crystal & symmetry & case & theory & result \\
\hline
ordered WAl$_{0.5}$In$_{0.5}$S$_4$ & Cm & - & GGA-PBEsol & reflectance (589 nm) 40.76 %; n(589 nm) 2.988; imaginary refractive index (589 nm) 2.067; n(193 nm) 2.265; imaginary refractive index (193 nm) 2.065 \\
Ir2 Si2 Sr1 & I4/mmm & +3% uniaxial strain parallel to [100] & GGA-PBEsol & volume per atom 17.7 Å^3/atom \\